Relaxed structures from a DFT study of an N vacancy near the interface of pseudomorphic Al0.25Ga0.75N on GaN(0001)

They can include metastable forms and reference structures, such as a clean host or a free molecule. Learned potentials proposed many of the starting structures, and made any amorphous part.

A reaction's end (Al20Ga140HN159, charge +2), relaxed in r2SCAN:
320
Lattice="12.7344 0 0 0 11.0283 0 0 0 25.7721" pbc="T T T"
N 3.179 1.841 0.677
N 6.363 1.842 0.721
N 9.547 1.84 0.68
N 12.73 1.841 0.728
N 1.586 4.597 0.727
N 4.772 4.596 0.721
N 7.953 4.596 0.725
N 11.139 4.597 0.729
N 3.179 7.356 0.721
N 6.363 7.354 0.675
N 9.546 7.356 0.725
N 12.73 7.355 0.681
N 1.589 10.111 0.722
N 4.769 10.111 0.719
N 7.957 10.111 0.721
N 11.137 10.111 0.724
Ga 1.593 0.924 1.35
Ga 4.766 0.924 1.345
Ga 7.96 0.924 1.347
Ga 3.18 3.672 1.35
Ga 4.776 6.438 1.346
Ga 7.949 6.439 1.349
Ga 6.363 9.186 1.344
Ga 11.133 0.924 1.352
Ga 6.362 3.678 1.359
Ga 9.546 3.672 1.351
Ga 12.73 3.678 1.364
Ga 1.583 6.439 1.351
Ga 11.143 6.439 1.352
Ga 3.18 9.192 1.358
Ga 9.546 9.193 1.36
Ga 12.731 9.187 1.35
N 1.591 0.922 3.305
N 4.77 0.922 3.301
N 7.959 0.922 3.303
N 11.139 0.922 3.307
N 3.18 3.675 3.305
N 6.365 3.678 3.31
N 9.549 3.675 3.307
N 12.732 3.677 3.315
N 1.587 6.435 3.306
N 4.774 6.435 3.302
N 7.955 6.435 3.304
N 11.142 6.434 3.307
N 3.181 9.191 3.309
N 6.365 9.189 3.299
N 9.549 9.191 3.311
N 12.732 9.188 3.306
Ga 3.182 1.839 3.94
Ga 6.365 1.838 3.932
Ga 9.549 1.839 3.942
Ga 12.732 1.839 3.939
Ga 1.59 4.596 3.939
Ga 4.772 4.597 3.934
Ga 7.958 4.596 3.936
Ga 11.14 4.596 3.94
Ga 3.182 7.352 3.934
Ga 6.365 7.354 3.935
Ga 9.549 7.352 3.937
Ga 12.732 7.352 3.942
Ga 1.59 10.111 3.935
Ga 4.775 10.11 3.931
Ga 7.955 10.11 3.933
Ga 11.141 10.111 3.936
N 0 1.84 5.901
N 3.183 1.838 5.899
N 6.367 1.837 5.89
N 9.552 1.839 5.902
N 1.59 4.594 5.901
N 4.774 4.595 5.894
N 7.961 4.594 5.897
N 11.144 4.594 5.903
N -0.001 7.35 5.902
N 3.182 7.351 5.894
N 6.368 7.352 5.891
N 9.553 7.35 5.897
N 1.591 10.111 5.894
N 4.776 10.109 5.889
N 7.958 10.109 5.891
N 11.142 10.111 5.896
Ga 1.591 0.919 6.523
Ga 4.777 0.917 6.516
Ga 7.956 0.917 6.518
Ga 11.144 0.919 6.524
Ga 0 3.676 6.529
Ga 3.184 3.677 6.523
Ga 6.367 3.674 6.517
Ga 9.552 3.678 6.527
Ga 1.594 6.432 6.524
Ga 4.777 6.434 6.517
Ga 7.957 6.434 6.519
Ga 11.141 6.431 6.527
Ga 0 9.191 6.517
Ga 3.185 9.191 6.516
Ga 6.367 9.19 6.518
Ga 9.549 9.191 6.518
N 1.591 0.918 8.489
N 4.78 0.917 8.476
N 7.958 0.916 8.478
N 11.147 0.918 8.492
N 0.002 3.675 8.508
N 3.184 3.678 8.489
N 6.37 3.673 8.48
N 9.557 3.678 8.499
N 1.595 6.429 8.491
N 4.78 6.433 8.476
N 7.958 6.433 8.48
N 11.143 6.426 8.499
N 0.001 9.189 8.477
N 3.187 9.19 8.478
N 6.369 9.189 8.478
N 9.55 9.189 8.481
Ga 0.003 1.832 9.114
Ga 3.192 1.834 9.096
Ga 6.368 1.835 9.105
Ga 9.546 1.831 9.097
Ga 1.599 4.595 9.113
Ga 4.782 4.598 9.1
Ga 7.955 4.598 9.101
Ga 11.145 4.593 9.122
Ga 0.004 7.356 9.097
Ga 3.193 7.353 9.1
Ga 6.368 7.354 9.104
Ga 9.545 7.353 9.102
Ga 1.595 10.103 9.099
Ga 4.78 10.109 9.104
Ga 7.956 10.108 9.105
Ga 11.144 10.102 9.101
N 0.004 1.832 11.108
N 3.196 1.832 11.055
N 6.37 1.835 11.068
N 9.544 1.829 11.061
N 1.599 4.594 11.108
N 4.785 4.6 11.062
N 7.96 4.598 11.069
N 11.153 4.589 11.142
N 9.546 7.35 11.069
N 0.005 7.36 11.061
N 3.196 7.351 11.062
N 6.371 7.351 11.066
N 1.596 10.1 11.062
N 4.783 10.109 11.067
N 7.956 10.107 11.069
N 11.145 10.1 11.064
Ga 1.623 0.9 11.677
Ga 4.785 0.913 11.7
Ga 7.951 0.91 11.701
Ga 11.123 0.9 11.678
Ga 0.027 3.661 11.68
Ga 3.217 3.661 11.677
Ga 6.368 3.671 11.687
Ga 9.52 3.653 11.67
Ga 4.784 6.434 11.7
Ga 7.953 6.435 11.701
Ga 1.602 6.459 11.678
Ga 11.146 6.47 11.669
Ga 0.005 9.197 11.699
Ga 3.195 9.189 11.685
Ga 6.368 9.185 11.703
Ga 9.545 9.192 11.688
N 1.655 0.91 13.638
N 11.082 0.907 13.642
N 3.224 3.627 13.639
N 6.377 3.669 13.641
N 1.574 6.491 13.642
N 3.198 9.192 13.638
N 9.543 9.184 13.642
N 4.753 0.934 13.665
N 7.987 0.933 13.666
N 9.533 3.628 13.671
N 4.811 6.447 13.668
N 7.928 6.446 13.67
N 11.173 6.474 13.671
N 0.001 9.159 13.666
N 6.369 9.151 13.668
N 0.017 3.667 13.875
Ga 11.086 4.628 14.007
Ga 0.001 1.669 14.198
Ga 1.74 4.679 14.199
Al 3.201 1.829 14.264
Ga 6.368 1.833 14.287
Al 9.54 1.816 14.272
Ga 4.804 4.596 14.286
Ga 7.936 4.602 14.288
Al 0.014 7.369 14.271
Ga 3.21 7.373 14.287
Al 6.366 7.355 14.274
Ga 9.524 7.366 14.288
Ga 1.612 10.087 14.284
Ga 4.784 10.111 14.286
Ga 7.951 10.107 14.285
Ga 11.129 10.082 14.287
Al 0.079 3.631 15.956
N 0.003 1.814 16.173
N 3.179 1.842 16.157
N 9.548 1.831 16.162
N 6.366 1.875 16.243
N 1.614 4.605 16.173
N 4.805 4.577 16.242
N 7.922 4.58 16.244
N 0.004 7.359 16.161
N 3.179 7.389 16.243
N 6.365 7.351 16.168
N 9.544 7.392 16.243
N 1.626 10.095 16.239
N 4.742 10.092 16.242
N 7.985 10.089 16.241
N 11.108 10.094 16.244
N 11.205 4.559 16.388
Ga 1.608 0.923 16.851
Ga 4.767 0.921 16.852
Ga 7.95 0.91 16.856
Ga 11.133 0.925 16.854
Ga 9.468 3.622 16.872
Ga 3.189 3.663 16.851
Al 6.353 3.673 16.854
Ga 1.585 6.44 16.853
Ga 4.778 6.438 16.854
Ga 7.941 6.442 16.865
Ga 11.147 6.532 16.871
Ga 0.006 9.201 16.854
Al 3.184 9.192 16.851
Ga 6.36 9.183 16.855
Al 9.542 9.203 16.854
H 11.547 4.362 17.353
N 6.357 3.681 18.74
N 3.163 9.194 18.739
N 9.556 9.195 18.74
N 4.727 0.945 18.803
N 7.992 0.944 18.805
N 1.594 0.975 18.798
N 11.124 0.976 18.8
N 3.137 3.645 18.798
N 9.568 3.646 18.813
N 1.531 6.421 18.799
N 11.179 6.432 18.812
N 4.796 6.456 18.805
N 7.922 6.457 18.811
N 6.36 9.156 18.806
N 12.728 9.153 18.803
Al 3.171 1.845 19.418
Ga 6.358 1.846 19.423
Al 9.547 1.84 19.428
Ga 12.727 1.916 19.439
Ga 1.523 4.565 19.439
Ga 4.761 4.6 19.423
Ga 7.942 4.602 19.434
Ga 3.17 7.354 19.422
Al 6.356 7.358 19.421
Ga 9.541 7.362 19.434
Al 12.73 7.355 19.427
Ga 1.582 10.12 19.424
Ga 4.759 10.108 19.421
Ga 7.958 10.108 19.424
Ga 11.141 10.119 19.424
Ga 11.178 4.574 19.498
N 3.175 1.843 21.299
N 9.545 1.843 21.306
N 6.359 7.354 21.303
N 12.726 7.358 21.305
N 6.36 1.879 21.37
N 12.726 1.888 21.384
N 1.544 4.578 21.383
N 4.795 4.578 21.369
N 7.919 4.579 21.376
N 11.165 4.582 21.414
N 3.171 7.392 21.368
N 9.545 7.394 21.377
N 1.615 10.1 21.369
N 4.734 10.093 21.369
N 7.985 10.094 21.372
N 11.104 10.1 21.37
Ga 1.596 0.928 21.991
Ga 4.761 0.925 21.985
Ga 7.956 0.924 21.988
Ga 11.125 0.927 21.994
Ga 3.178 3.668 21.99
Al 6.356 3.678 21.985
Ga 9.53 3.665 22.005
Al 12.729 3.679 22.015
Ga 1.576 6.445 21.993
Ga 4.773 6.441 21.986
Ga 7.942 6.442 21.992
Ga 11.142 6.456 22.005
Al 3.175 9.195 21.982
Ga 6.359 9.186 21.985
Al 9.543 9.198 21.987
Ga 12.728 9.191 21.99
N 1.62 0.943 23.937
N 4.733 0.943 23.933
N 7.988 0.943 23.936
N 11.102 0.943 23.94
N 3.176 3.639 23.936
N 9.543 3.639 23.946
N 6.36 3.68 23.872
N 12.728 3.679 23.891
N 1.55 6.456 23.939
N 4.803 6.456 23.934
N 7.918 6.457 23.939
N 11.171 6.458 23.946
N 3.176 9.193 23.869
N 6.361 9.153 23.934
N 9.546 9.194 23.873
N 12.728 9.154 23.937
Ga 6.36 1.846 24.544
Ga 4.773 4.596 24.546
Ga 3.178 7.361 24.546
Ga 1.591 10.11 24.546
Ga 4.765 10.11 24.542
Ga 7.957 10.11 24.545
Ga 11.133 10.11 24.549
Al 3.178 1.841 24.555
Al 9.544 1.839 24.559
Ga 12.729 1.844 24.554
Ga 1.584 4.597 24.554
Ga 7.945 4.596 24.55
Ga 11.139 4.597 24.556
Al 6.36 7.356 24.552
Ga 9.543 7.363 24.551
Al 12.73 7.357 24.56

A reaction's end (Al20Ga140HN159, charge +2), relaxed in r2SCAN:
320
Lattice="12.7344 0 0 0 11.0283 0 0 0 25.7721" pbc="T T T"
N 0.002 1.841 0.728
N 3.185 1.84 0.68
N 6.369 1.842 0.721
N 9.553 1.841 0.677
N 1.593 4.597 0.729
N 4.779 4.596 0.724
N 7.96 4.596 0.721
N 11.146 4.597 0.727
N 0.002 7.355 0.681
N 3.186 7.356 0.725
N 6.369 7.354 0.675
N 9.553 7.356 0.721
N 1.595 10.111 0.724
N 4.775 10.111 0.721
N 7.963 10.111 0.719
N 11.143 10.111 0.722
Ga 4.772 0.924 1.347
Ga 7.966 0.924 1.345
Ga 9.552 3.672 1.35
Ga 4.783 6.439 1.349
Ga 7.956 6.438 1.346
Ga 6.369 9.186 1.344
Ga 1.599 0.924 1.352
Ga 11.138 0.924 1.35
Ga 0.002 3.678 1.364
Ga 3.186 3.672 1.351
Ga 6.37 3.678 1.359
Ga 1.588 6.439 1.352
Ga 11.149 6.439 1.351
Ga 0.001 9.187 1.35
Ga 3.186 9.193 1.36
Ga 9.552 9.192 1.358
N 1.593 0.922 3.307
N 4.772 0.922 3.303
N 7.961 0.922 3.301
N 11.141 0.922 3.305
N 0 3.677 3.315
N 3.183 3.675 3.307
N 6.367 3.678 3.31
N 9.551 3.675 3.305
N 1.589 6.434 3.307
N 4.776 6.435 3.304
N 7.957 6.435 3.302
N 11.145 6.435 3.306
N 0 9.188 3.306
N 3.183 9.191 3.311
N 6.367 9.189 3.299
N 9.551 9.191 3.309
Ga 0 1.839 3.939
Ga 3.184 1.839 3.942
Ga 6.367 1.838 3.932
Ga 9.55 1.839 3.94
Ga 1.592 4.596 3.94
Ga 4.774 4.596 3.936
Ga 7.96 4.597 3.934
Ga 11.142 4.596 3.939
Ga 0 7.352 3.942
Ga 3.183 7.352 3.937
Ga 6.367 7.354 3.935
Ga 9.55 7.352 3.934
Ga 1.591 10.111 3.936
Ga 4.777 10.11 3.933
Ga 7.957 10.11 3.931
Ga 11.142 10.111 3.935
N 3.181 1.839 5.902
N 6.365 1.837 5.89
N 9.55 1.838 5.899
N 12.732 1.84 5.901
N 1.589 4.594 5.903
N 4.771 4.594 5.897
N 7.958 4.595 5.894
N 11.142 4.594 5.901
N -0.001 7.35 5.902
N 3.18 7.35 5.897
N 6.365 7.352 5.891
N 9.55 7.351 5.894
N 1.59 10.111 5.896
N 4.774 10.109 5.891
N 7.956 10.109 5.889
N 11.141 10.111 5.894
Ga 1.588 0.919 6.524
Ga 4.776 0.917 6.518
Ga 7.955 0.917 6.516
Ga 11.141 0.919 6.523
Ga 3.18 3.678 6.527
Ga 6.365 3.674 6.517
Ga 9.548 3.677 6.523
Ga 12.732 3.676 6.529
Ga 1.591 6.431 6.527
Ga 4.775 6.434 6.519
Ga 7.955 6.434 6.517
Ga 11.138 6.432 6.524
Ga 3.183 9.191 6.518
Ga 6.365 9.19 6.518
Ga 9.547 9.191 6.516
Ga 12.732 9.191 6.517
N 1.585 0.918 8.492
N 4.774 0.916 8.478
N 7.952 0.917 8.476
N 11.141 0.918 8.489
N 3.175 3.678 8.498
N 6.362 3.673 8.48
N 9.548 3.678 8.489
N 12.73 3.675 8.508
N 1.589 6.426 8.499
N 4.774 6.433 8.48
N 7.952 6.433 8.476
N 11.136 6.429 8.491
N 3.182 9.189 8.481
N 6.363 9.189 8.478
N 9.544 9.19 8.478
N 12.731 9.189 8.477
Ga 3.186 1.831 9.097
Ga 6.364 1.835 9.105
Ga 9.54 1.834 9.096
Ga 12.729 1.832 9.113
Ga 1.587 4.593 9.122
Ga 4.777 4.598 9.101
Ga 7.95 4.598 9.1
Ga 11.133 4.595 9.113
Ga 3.188 7.353 9.102
Ga 6.364 7.354 9.104
Ga 9.539 7.353 9.1
Ga 12.728 7.356 9.097
Ga 1.588 10.102 9.101
Ga 4.776 10.108 9.105
Ga 7.952 10.109 9.104
Ga 11.137 10.103 9.099
N 3.188 1.829 11.061
N 6.362 1.835 11.068
N 9.537 1.832 11.055
N 12.728 1.832 11.108
N 1.579 4.589 11.141
N 4.773 4.599 11.069
N 7.947 4.6 11.062
N 11.133 4.594 11.108
N 3.186 7.35 11.069
N 6.362 7.351 11.066
N 9.536 7.351 11.062
N 12.728 7.36 11.061
N 1.587 10.1 11.064
N 4.776 10.107 11.069
N 7.949 10.109 11.067
N 11.137 10.1 11.062
Ga 1.61 0.9 11.678
Ga 4.781 0.91 11.701
Ga 7.948 0.913 11.7
Ga 11.109 0.9 11.677
Ga 3.212 3.653 11.669
Ga 6.364 3.671 11.687
Ga 9.515 3.661 11.677
Ga 12.705 3.661 11.679
Ga 4.779 6.435 11.701
Ga 7.948 6.434 11.7
Ga 1.587 6.47 11.669
Ga 11.13 6.459 11.678
Ga 3.187 9.192 11.687
Ga 6.364 9.185 11.703
Ga 9.537 9.189 11.685
Ga 12.727 9.197 11.698
N 1.65 0.907 13.642
N 11.077 0.91 13.638
N 9.508 3.627 13.639
N 6.355 3.669 13.641
N 11.158 6.491 13.642
N 3.189 9.184 13.642
N 9.534 9.192 13.638
N 4.745 0.933 13.666
N 7.979 0.934 13.665
N 3.199 3.628 13.671
N 4.804 6.447 13.67
N 7.921 6.446 13.668
N 1.56 6.474 13.671
N 6.363 9.151 13.668
N 12.731 9.159 13.666
N 12.715 3.667 13.875
Ga 1.646 4.628 14.007
Ga 12.731 1.67 14.198
Ga 10.993 4.679 14.199
Al 3.193 1.816 14.272
Ga 6.364 1.833 14.287
Al 9.531 1.829 14.264
Ga 4.796 4.603 14.288
Ga 7.928 4.595 14.286
Ga 3.208 7.366 14.288
Al 6.366 7.355 14.274
Ga 9.522 7.373 14.287
Al 12.718 7.369 14.271
Ga 1.603 10.082 14.287
Ga 4.781 10.107 14.285
Ga 7.948 10.111 14.286
Ga 11.121 10.087 14.284
Al 12.654 3.631 15.957
N 3.184 1.831 16.162
N 9.553 1.842 16.157
N 12.729 1.814 16.173
N 6.367 1.875 16.243
N 4.811 4.581 16.244
N 7.928 4.577 16.242
N 11.118 4.605 16.173
N 3.189 7.392 16.243
N 6.367 7.351 16.168
N 9.553 7.389 16.243
N 12.729 7.359 16.161
N 1.624 10.094 16.243
N 4.747 10.089 16.241
N 7.991 10.092 16.242
N 11.106 10.094 16.239
N 1.527 4.559 16.388
Ga 1.599 0.925 16.854
Ga 4.782 0.91 16.856
Ga 7.965 0.921 16.852
Ga 11.124 0.922 16.851
Ga 3.265 3.622 16.871
Al 6.379 3.673 16.854
Ga 9.543 3.663 16.851
Ga 4.791 6.443 16.865
Ga 7.954 6.438 16.854
Ga 11.147 6.44 16.853
Ga 1.585 6.532 16.871
Al 3.19 9.203 16.854
Ga 6.372 9.183 16.855
Al 9.548 9.191 16.851
Ga 12.726 9.201 16.854
H 1.186 4.363 17.354
N 6.375 3.681 18.74
N 3.176 9.196 18.74
N 9.569 9.192 18.739
N 4.74 0.944 18.805
N 8.005 0.944 18.803
N 1.608 0.976 18.8
N 11.139 0.974 18.798
N 3.164 3.645 18.813
N 9.595 3.645 18.799
N 1.552 6.432 18.812
N 11.201 6.421 18.799
N 4.81 6.457 18.811
N 7.936 6.455 18.805
N 0.004 9.153 18.803
N 6.372 9.156 18.806
Al 3.186 1.84 19.428
Ga 6.374 1.846 19.423
Al 9.562 1.845 19.418
Ga 0.006 1.916 19.439
Ga 4.789 4.602 19.434
Ga 7.97 4.6 19.423
Ga 11.209 4.565 19.439
Al 0.002 7.355 19.427
Ga 3.19 7.362 19.434
Al 6.376 7.358 19.421
Ga 9.562 7.354 19.422
Ga 1.591 10.119 19.424
Ga 4.774 10.108 19.424
Ga 7.973 10.108 19.421
Ga 11.15 10.119 19.424
Ga 1.553 4.573 19.498
N 3.188 1.843 21.306
N 9.557 1.843 21.299
N 0.006 7.358 21.305
N 6.373 7.354 21.303
N 0.006 1.888 21.384
N 6.372 1.879 21.37
N 1.566 4.582 21.414
N 4.813 4.58 21.376
N 7.936 4.578 21.369
N 11.188 4.578 21.384
N 3.186 7.394 21.377
N 9.561 7.392 21.368
N 1.627 10.1 21.37
N 4.747 10.094 21.371
N 7.998 10.093 21.369
N 11.116 10.1 21.369
Ga 1.607 0.927 21.994
Ga 4.776 0.924 21.988
Ga 7.971 0.925 21.985
Ga 11.136 0.928 21.991
Al 0.003 3.679 22.015
Ga 3.201 3.665 22.005
Al 6.376 3.678 21.985
Ga 9.554 3.668 21.99
Ga 4.789 6.443 21.992
Ga 7.959 6.441 21.986
Ga 11.155 6.445 21.993
Ga 1.589 6.456 22.005
Ga 0.004 9.191 21.99
Al 3.188 9.198 21.987
Ga 6.373 9.185 21.985
Al 9.556 9.194 21.982
N 1.629 0.943 23.94
N 4.744 0.943 23.936
N 7.998 0.943 23.934
N 11.112 0.943 23.937
N 3.189 3.639 23.946
N 9.556 3.639 23.936
N 0.003 3.679 23.891
N 6.372 3.68 23.872
N 1.56 6.458 23.946
N 4.813 6.457 23.938
N 7.929 6.456 23.934
N 11.182 6.456 23.939
N 0.003 9.154 23.937
N 3.186 9.194 23.873
N 6.371 9.153 23.934
N 9.556 9.193 23.869
Ga 6.372 1.846 24.544
Ga 7.959 4.596 24.546
Ga 9.554 7.361 24.546
Ga 1.599 10.11 24.549
Ga 4.775 10.11 24.545
Ga 7.967 10.11 24.542
Ga 11.141 10.11 24.547
Ga 0.003 1.844 24.554
Al 3.188 1.839 24.559
Al 9.554 1.841 24.555
Ga 1.593 4.597 24.556
Ga 4.787 4.597 24.55
Ga 11.148 4.597 24.554
Al 0.002 7.357 24.56
Ga 3.189 7.363 24.551
Al 6.372 7.356 24.552

A reaction's end (Al20Ga140HN159, charge +2), relaxed in r2SCAN:
320
Lattice="12.7344 0 0 0 11.0283 0 0 0 25.7721" pbc="T T T"
N -0.001 1.841 0.721
N 3.182 1.839 0.675
N 6.366 1.84 0.719
N 9.551 1.839 0.671
N 1.589 4.594 0.723
N 4.776 4.594 0.721
N 7.957 4.594 0.718
N 11.144 4.594 0.721
N 3.182 7.354 0.722
N 6.366 7.352 0.674
N 9.551 7.354 0.718
N 12.733 7.352 0.675
N 1.592 10.11 0.721
N 4.773 10.108 0.719
N 7.96 10.108 0.716
N 11.14 10.11 0.718
Ga 1.596 0.923 1.349
Ga 4.769 0.922 1.346
Ga 7.963 0.922 1.344
Ga 11.136 0.923 1.347
Ga 3.183 3.67 1.35
Ga 9.55 3.67 1.347
Ga 1.585 6.437 1.35
Ga 4.78 6.437 1.348
Ga 7.953 6.436 1.345
Ga 11.146 6.437 1.349
Ga 6.367 9.185 1.345
Ga 12.732 9.184 1.347
Ga -0.001 3.677 1.362
Ga 6.367 3.676 1.358
Ga 3.183 9.191 1.359
Ga 9.549 9.191 1.356
N 1.593 0.922 3.303
N 4.772 0.921 3.3
N 7.961 0.92 3.297
N 11.141 0.921 3.3
N 0 3.677 3.311
N 3.182 3.675 3.303
N 6.366 3.677 3.307
N 9.551 3.675 3.3
N 1.589 6.434 3.304
N 4.776 6.434 3.302
N 7.957 6.435 3.297
N 11.144 6.434 3.303
N 3.183 9.19 3.307
N 6.367 9.189 3.297
N 9.55 9.191 3.304
N 12.733 9.188 3.3
Ga 3.184 1.839 3.94
Ga 6.368 1.837 3.931
Ga 9.549 1.838 3.936
Ga 12.733 1.838 3.937
Ga 1.592 4.596 3.939
Ga 4.774 4.595 3.936
Ga 7.96 4.597 3.932
Ga 11.141 4.595 3.937
Ga 0 7.353 3.94
Ga 3.182 7.352 3.936
Ga 6.368 7.354 3.935
Ga 9.549 7.353 3.932
Ga 1.59 10.11 3.931
Ga 4.777 10.11 3.931
Ga 7.958 10.111 3.933
Ga 11.142 10.11 3.932
N 3.185 1.841 5.898
N 6.37 1.837 5.887
N 9.549 1.838 5.89
N 12.733 1.841 5.897
N 1.592 4.596 5.901
N 4.774 4.594 5.895
N 7.96 4.597 5.888
N 11.144 4.594 5.896
N 0.002 7.353 5.898
N 3.182 7.352 5.896
N 6.37 7.354 5.889
N 9.549 7.354 5.888
N 1.591 10.11 5.887
N 4.777 10.11 5.887
N 7.959 10.11 5.889
N 11.141 10.11 5.889
Ga 1.591 0.917 6.515
Ga 4.78 0.918 6.515
Ga 7.959 0.918 6.521
Ga 11.139 0.918 6.518
Ga 0.001 3.678 6.527
Ga 3.183 3.678 6.527
Ga 6.371 3.674 6.515
Ga 9.548 3.675 6.518
Ga 1.592 6.433 6.527
Ga 4.779 6.436 6.513
Ga 7.96 6.434 6.52
Ga 11.138 6.435 6.515
Ga -0.001 9.195 6.516
Ga 3.184 9.195 6.515
Ga 6.369 9.191 6.519
Ga 9.549 9.191 6.52
N 1.591 0.915 8.474
N 4.782 0.918 8.474
N 7.96 0.919 8.481
N 11.137 0.918 8.477
N 0.003 3.679 8.505
N 3.182 3.678 8.502
N 6.374 3.674 8.476
N 9.548 3.674 8.477
N 1.592 6.433 8.502
N 4.782 6.438 8.471
N 7.96 6.433 8.48
N 11.136 6.436 8.474
N 3.185 9.198 8.476
N 6.37 9.191 8.478
N 9.55 9.191 8.482
N 12.732 9.198 8.476
Ga 3.187 1.821 9.087
Ga 6.371 1.837 9.108
Ga 9.549 1.839 9.109
Ga 12.732 1.822 9.093
Ga 1.594 4.597 9.117
Ga 4.792 4.603 9.088
Ga 7.962 4.597 9.108
Ga 11.127 4.603 9.094
Ga 3.199 7.363 9.088
Ga 6.373 7.356 9.105
Ga 9.546 7.354 9.11
Ga 12.719 7.363 9.087
Ga 1.591 10.108 9.107
Ga 4.782 10.11 9.106
Ga 7.958 10.111 9.11
Ga 11.139 10.111 9.108
N 3.189 1.808 11.047
N 4.802 4.608 11.05
N 12.71 7.372 11.048
N 6.369 1.838 11.072
N 9.551 1.841 11.072
N 12.73 1.812 11.059
N 7.965 4.599 11.072
N 11.119 4.606 11.059
N 3.207 7.37 11.05
N 6.371 7.354 11.065
N 9.549 7.351 11.074
N 1.589 10.109 11.073
N 4.785 10.11 11.069
N 7.957 10.112 11.072
N 11.138 10.113 11.073
N 1.597 4.599 11.168
Ga 3.267 3.627 11.615
Ga 12.662 3.635 11.62
Ga 1.591 6.53 11.615
Ga 1.593 0.914 11.703
Ga 4.788 0.908 11.704
Ga 7.96 0.918 11.706
Ga 11.129 0.912 11.709
Ga 6.384 3.675 11.693
Ga 9.539 3.674 11.709
Ga 4.787 6.44 11.698
Ga 7.958 6.436 11.705
Ga 11.135 6.439 11.704
Ga 3.193 9.206 11.693
Ga 6.372 9.188 11.705
Ga 9.546 9.19 11.695
Ga 12.725 9.204 11.704
N 3.221 3.622 13.62
N 6.367 3.676 13.647
N 12.716 3.666 13.618
Ga 1.619 4.611 13.58
N 1.563 6.493 13.62
N 3.182 9.192 13.647
N 9.55 9.19 13.648
N 1.618 0.943 13.674
N 4.742 0.937 13.669
N 7.989 0.937 13.671
N 11.116 0.942 13.68
N 9.557 3.643 13.68
N 11.176 6.446 13.676
N 4.803 6.45 13.666
N 7.927 6.45 13.671
N 6.366 9.154 13.67
N 12.732 9.155 13.671
Ga 0.002 1.834 14.29
Al 3.185 1.829 14.268
Ga 6.368 1.836 14.283
Al 9.546 1.836 14.273
Ga 4.787 4.603 14.282
Ga 7.958 4.598 14.283
Ga 11.14 4.6 14.29
Ga 3.196 7.36 14.283
Al 6.368 7.354 14.271
Ga 9.545 7.354 14.283
Al 12.726 7.357 14.269
Ga 1.59 10.107 14.282
Ga 4.778 10.109 14.284
Ga 7.957 10.108 14.284
Ga 11.138 10.107 14.283
H 1.368 4.469 15.529
N 3.176 1.842 16.166
N 9.543 1.834 16.17
N 6.36 1.872 16.243
N 4.79 4.574 16.243
N 7.918 4.577 16.243
N 0 7.346 16.167
N 6.359 7.347 16.168
N 3.171 7.38 16.243
N 9.55 7.381 16.244
N 1.617 10.094 16.244
N 4.739 10.088 16.242
N 7.986 10.086 16.243
N 11.107 10.085 16.243
N 12.722 1.877 16.274
N 11.17 4.566 16.274
N 1.511 4.55 16.532
Ga 4.771 0.913 16.849
Ga 7.954 0.914 16.849
Ga 11.111 0.903 16.847
Al 6.363 3.672 16.844
Ga 9.52 3.659 16.847
Ga 7.946 6.436 16.849
Al 3.181 9.194 16.844
Ga 6.363 9.18 16.849
Al 9.543 9.185 16.844
Ga 12.727 9.188 16.849
Ga 1.6 0.917 16.851
Ga 3.226 3.633 16.892
Al 12.637 3.621 16.938
Ga 4.779 6.437 16.854
Ga 11.142 6.443 16.851
Ga 1.577 6.493 16.893
N 6.363 3.674 18.735
N 3.173 9.193 18.735
N 9.553 9.185 18.735
N 4.733 0.939 18.804
N 7.988 0.935 18.803
N 11.107 0.946 18.803
N 1.613 0.957 18.806
N 3.177 3.632 18.832
N 9.556 3.632 18.803
N 7.924 6.45 18.804
N 11.187 6.434 18.806
N 1.55 6.451 18.833
N 4.802 6.452 18.808
N 12.73 9.148 18.805
N 6.362 9.151 18.804
Al 3.185 1.828 19.436
Ga 6.363 1.84 19.42
Al 9.539 1.831 19.42
Ga 12.722 1.826 19.432
Ga 4.798 4.6 19.437
Ga 7.944 4.596 19.422
Ga 11.124 4.593 19.432
Ga 3.198 7.373 19.437
Al 6.366 7.354 19.417
Ga 9.541 7.357 19.422
Al 12.726 7.358 19.436
Ga 1.589 10.101 19.425
Ga 4.769 10.106 19.419
Ga 7.96 10.102 19.418
Ga 11.133 10.097 19.423
Ga 1.645 4.626 19.468
N 3.182 1.835 21.31
N 9.547 1.837 21.299
N 6.365 7.35 21.3
N 12.73 7.355 21.311
N 6.364 1.875 21.369
N 12.731 1.886 21.362
N 1.553 4.574 21.379
N 4.806 4.577 21.379
N 7.926 4.574 21.369
N 11.181 4.57 21.361
N 3.181 7.391 21.379
N 9.551 7.387 21.368
N 1.62 10.093 21.371
N 4.739 10.089 21.369
N 7.99 10.088 21.368
N 11.108 10.092 21.369
Ga 1.602 0.921 21.991
Ga 4.772 0.918 21.99
Ga 7.96 0.918 21.985
Ga 11.123 0.921 21.987
Ga 3.194 3.658 21.999
Al 6.368 3.673 21.988
Ga 9.541 3.661 21.987
Al 12.73 3.675 21.996
Ga 4.784 6.44 21.994
Ga 7.949 6.437 21.986
Ga 11.146 6.443 21.99
Ga 1.581 6.453 21.999
Al 3.183 9.194 21.989
Ga 6.365 9.181 21.984
Al 9.547 9.19 21.984
Ga 12.73 9.188 21.993
N 1.622 0.941 23.934
N 4.739 0.939 23.936
N 7.993 0.939 23.932
N 11.108 0.94 23.931
N 3.181 3.637 23.938
N 9.552 3.637 23.93
N 6.366 3.676 23.872
N 12.733 3.676 23.873
N 1.555 6.452 23.938
N 4.808 6.454 23.938
N 7.923 6.453 23.933
N 11.176 6.45 23.933
N 6.365 9.15 23.932
N 3.18 9.191 23.873
N 9.55 9.189 23.869
N 12.732 9.15 23.937
Ga 6.367 1.842 24.545
Ga 12.732 1.842 24.55
Ga 4.78 4.594 24.549
Ga 7.953 4.593 24.545
Ga 11.144 4.592 24.549
Ga 3.184 7.359 24.549
Ga 9.548 7.357 24.544
Ga 1.594 10.107 24.549
Ga 4.771 10.106 24.546
Ga 7.961 10.106 24.542
Ga 11.136 10.107 24.545
Al 3.183 1.837 24.555
Al 9.549 1.838 24.551
Ga 1.586 4.593 24.552
Al 6.367 7.353 24.553
Al 12.731 7.352 24.556
